InGaZnO₄ (amorphous, quench rate = 3 K/ps), Ga atom (bonded to 4 O at 1.82 to 1.89 Å), defect-free, melt-quenched sample 8
functional: HSE06 on r2SCAN geometries
remark: such values missed their lab check; a learned potential made the glass
quadrupole interaction constant C_Q of the ⁷¹Ga nucleus: 18.6 MHz